Computed values

[r2SCAN] amorphous Ga-Zn-O with Ga:Zn = 1:1, Ga atom (neighbours O at 1.95, 1.96, 1.98 and 2.12 Å; H at 1.55 Å; nearest metal Ga at 2.82 Å; 1.55 Å from the defect) at interstitial H (charge -1; as H on metal; nearest metals Ga at 1.5 Å, Zn at 2.1 Å, Ga at 2.7 Å, Zn at 2.9 Å and Ga at 3.1 Å) (remark: such values missed their lab check; a learned potential made the glass; usually not the lowest form at this charge; includes a lasting rearrangement of the glass): C_Q(⁷¹Ga) = -35.6 MHz, EFG tensor asymmetry = 0.18